First-principles data

compound & space group & system & functional & remark & result \\
\hline
In-Ga-Zn oxide (amorphous, 1:1:2 metal atomic ratio) & - & Ga atom (bonded to 4 O; 3.86 Å from the defect) at interstitial H (charge -1; as H on metal; nearest metals Zn at 1.7 Å, In at 2.1 Å, Zn at 2.3 Å, Ga at 2.6 Å and In at 3.2 Å) & r2SCAN & such values missed their lab check; a learned potential made the glass; usually not the lowest form at this charge & ⁷¹Ga quadrupole coupling C_Q (eQV_zz/h) -15.2 MHz; ηQ 0.05 \\
third transition state in the aqueous oxidation of the Ga-As bond of Ga(OH)2(H2O)-AsH2 (a cluster model of GaAs) by H2O2 & - & 4 further explicit waters, etchant at 1 mol/L, multistep oxidation; at this point: Ga-O forms and Ga-As breaks & ωB97M-V/SMD//B3LYP-D4 & - & Wiberg bond index (WBI) for the Ga-As bond to the departing group 0.62; q_IAO(central Ga) 1.16 e; leaving-arsenic IAO charge 0.84 e; Ga-O Wiberg bond order (forming bond) 0.10 \\
AsH3 adsorbed on clean cubic TaN(100) (distorted) & - & coverage 0.65 per nm², intact & r2SCAN+rVV10 & this method missed its lab check; the thin slab distorts; the surface is metastable, as it has a lower form; at best metastable, as a reacted form is lower in r2SCAN+rVV10 & adsorbate binding energy Eb (more negative = stronger binding) -0.78 eV \\
reaction cyclo[CCHCHCHCHCH]* → cyclo[CCCHCHCHCH]* + H* on Si-terminated hexagonal MoSi2(10-11) & - & - & optB88-vdW//rev-vdW-DF2 & the same calculation in rev-vdW-DF2 missed its lab check & ETS − EIS, with the adsorbed reactant as initial state 1.02 eV \\
In-Ga-Zn oxide (amorphous, 2:1:1 metal atomic ratio) & - & defect-free & r2SCAN & such values missed their lab check; a learned potential made the glass & mean size of the quadrupole coupling C_Q of ⁶⁷Zn (highest of 7 quenched samples) 26.0 MHz; scatter (1σ) of the mean size of the quadrupole coupling C_Q of ⁶⁷Zn (over 7 quenched samples) 2.3 MHz; mean size of the quadrupole coupling C_Q of ⁷¹Ga (mean over 7 quenched samples) 15.9 MHz; mean size of the quadrupole coupling C_Q of ⁷¹Ga (lowest of 7 quenched samples) 13.9 MHz; mean size of the quadrupole coupling C_Q of ⁷¹Ga (highest of 7 quenched samples) 17.1 MHz; scatter (1σ) of the mean size of the quadrupole coupling C_Q of ⁷¹Ga (over 7 quenched samples) 1.1 MHz \\
clean (110)-oriented RuAl surface & - & surface Al atom (bonded to 6 Ru and 3 Al, and to Mo of the adsorbate; 0.2 Å below the adsorbate-free surface's top heavy atom) beside intact adsorbed MoOCl4, coverage 1.00 per nm² & RPBE ΔSCF on r2SCAN+rVV10 geometries & its lab check passed, but had no case like this; its calibration, in a metal, may not carry over; at best metastable, as a reacted form is lower & Al 2p3/2 BE (vs. EF, one-point calibration to experiment) 71.80 eV \\
aqueous conversion of [Cu(C3H2O4)2(H2O)]²⁻ (square pyramidal, doublet, ligand bound by 4 carboxyl O) to [Cu(C3H2O4)2(H2O)2]²⁻ (square pyramidal, doublet, ligand bound by 3 carboxyl O) & - & balanced by liquid water; ligand, in any protonation state: malonate & r2SCAN-D4/SMD//B3LYP-D4 with no outer waters & not checked against measurements & ΔG°(25 °C) 19.8 kJ mol⁻¹ \\
Al(N(CH3)2)F2 adsorbed on Al-terminated γ-TiAl(110) & - & - & r2SCAN+rVV10//rev-vdW-DF2 & the same calculation in rev-vdW-DF2 missed its lab check; the slab's lower magnetic state isn't used & adsorption energy ΔE_ads (exothermic negative) -2.81 eV; formation energy (reference states: Al(s), CH4(g), NH3(g), HF(g), H2(g)) -3.60 eV \\
the reaction CH2CHCH* → CH2CHC* + H* on Co/Si-terminated CoSi(100) & - & - & rev-vdW-DF2 & this method missed its lab check & ETS − EIS, with the adsorbed reactant as initial state 0.91 eV \\
clean (0001) facet of Ru & - & reaction MoCl5 → MoCl4* + Cl* at a full inhibitor layer of 3-hexyne (bound by hexyne → C6H9* + ½ H2; 3.2 per nm²), 1.57 nm² cell, gas at 10 Pa & transition-state theory on r2SCAN+rVV10 & not checked against measurements; a product has no bond to the surface, and might desorb; an unconfirmed saddle; each molecule is taken to wait as the bound ion; the adsorbed precursor is ionized, so this holds only at about one per cell; the product can fall back, so it assumes a further step that takes 1 s; with estimated vibrations & lg(r_net / s⁻¹) per site, competing pathways excluded, T = 250 °C 1.6; lg(r_net / s⁻¹) per site, competing pathways excluded, T = 400 °C -0.4; lg(r_net / s⁻¹) per site, competing pathways excluded, T = 550 °C -2.9 \\
perovskite phase of BaTiO3 & - & (001) film at -3% biaxial strain, space group P4mm & DD-PBE0 on r2SCAN+rVV10 geometries & not checked against measurements & calculated electronic band gap 3.42 eV \\
gas-phase dissociative electron attachment e⁻ + InH(NMe2) → In(NMe2)⁻ + H & - & - & B2GP-PLYP-D3(BJ)//ωB97X-D3(BJ) & not checked against measurements & thermochemical threshold at 0 K 0.83 eV \\
interstitial H in amorphous Ga-Zn-O with an Ga/Zn atomic ratio of 2/1 & - & mean over samples & HISS & a learned potential made the glass; not checked against measurements & conduction band minimum minus the (+1/-1) transition level from the lowest formation energy over sites in each charge state (only the hydride included for -1) 0.14 eV; (+1/-1) charge transition level below the conduction band minimum, between the most stable site of each charge state 0.21 eV \\
CaF2 & Fm-3m & O on F's site next to a vacancy of F, in the lowest form on its migration path & PBEsol & not checked against measurements & minimum principal component of the elastic dipole tensor for q = 0 (positive = expansive) -0.1 eV; intermediate eigenvalue of the elastic dipole tensor in charge state 0 (positive for lattice expansion) 0.9 eV; P1 in the 0 charge state (elastic dipole principal values ordered P1 ≥ P2 ≥ P3, positive for dilatation of the crystal) 1.1 eV \\
monoclinic HfO2 & - & W substitutional on Hf (W_Hf), charge 0, spin 1, about C1 symmetry, nucleus: O with 1 W at 2.13 Å and 3 Hf at 2.14 to 2.25 Å, 2.13 Å from the atom with the most spin & r2SCAN on HSE06 geometries & - & e²qQ/h for ¹⁷O -2.00 MHz; net unpaired spin inside the atomic Voronoi polyhedron 0.059 electrons \\
monoclinic Hf0.5Zr0.5O2, space group P21/c, doped with scandium (6.25% of cation sites) and containing 1.56% compensating oxygen vacancies & - & clamped to the polar phase's (001) plane at +2% biaxial strain, in its own lowest orientation, one quasi-random Hf15Zr15Sc2O63 cell & r2SCAN+rVV10 & - & calculated density 7.672 g/cc; effective polar phonon frequency ω_eff 348 cm-1 \\